Simulation summary

Q: What does HSE give for Mg at the Ba position (MgBa) in rhombohedral barium titanate (space group R3m) (remark: this charge state isn't settled)?
A: The distance from the Mg atom to its nearest neighbour, O (charge +4) is 2.09 Å and the displacement of the Mg atom from the lattice site (charge +4) is 0.83 Å.